DFT (PBEsol) predicts that Cr2NiS4 (001) in #12 (15.4 Å thick) has a mean nearest-neighbour (NN) spacing of 2.213 Å, a distance between the top and bottom atomic planes of the slab of 14.61 Å and a smallest interatomic separation of 2.069 Å.
r2SCAN+rVV10 gives Co4Nb5TiW2 in #139 a magnetic moment per atom of 0.47 μB per atom.